DFT results

Compound	Functional	Shortest distance across [Å]	Interface dipole [eV]
Pt (111)/WS2 (0001) junction	r2SCAN+rVV10	2.47	0.988
YGe (111)/CaO (100) junction	r2SCAN+rVV10	2.28	2.05
NiSb2 (101)/AlSb (110) junction	r2SCAN+rVV10	2.40	0.181
Im-3m K(111) on R-3m CdCl2(0001)	r2SCAN+rVV10	3.10	-1.58